r²SCAN+rVV10 run on AbA–BcB–CaC–BcB–CaC–AbA-stacked 6-layer WSe2 slab, stacking written from the bottom layer up, anion sites capitalized (remark: not checked against measurements) finished: share of the valence band maximum on layer 6 from the bottom = 8 %, conduction band minimum relative to the vacuum above (at 0.56 of the way from Γ to K) = -3.900 eV, share of the conduction band minimum on layer 1 from the bottom = 12 %, share of the conduction band minimum on layer 2 from the bottom = 24 %, share of the conduction band minimum on layer 3 from the bottom = 24 %, share of the conduction band minimum on layer 4 from the bottom = 26 %